Calculated properties

compound; system; functional; remark; ΔE_bulk of the parent phase relative to the m-phase (P21/c) [meV per cation]
slab model of the orthorhombic Pca21 Hf₀.₅Zr₀.₅O₂ (111) surface (free-standing, 5 cation layers); polar c axis, alternating Hf and Zr planes, 1×2 supercell, 3 OH⁻ adsorbed on the positive surface and 3 H⁺ on the negative surface per 91 Å² cell; LDA on r2SCAN+rVV10 geometries; not checked against measurements; 43.3
a free-standing (011) film of 4 cation layers cut from polar orthorhombic (Pca21) ZrO2; polar axis c, 1×2 cell, with 1 × (O²⁻ added on the positive face and O²⁻ taken off on the negative face) per 76 Å² cell, faces named by its polarization as cut; PBEsol on r2SCAN+rVV10 geometries; not checked against measurements; 52.3
free-standing HfO₂ slab (parent phase: cubic Fm-3m, orientation: (110), cation layers: 8); 2 H₂O adsorbed on each surface per 36 Å² cell; PBEsol on r2SCAN+rVV10 geometries; not checked against measurements; 203.4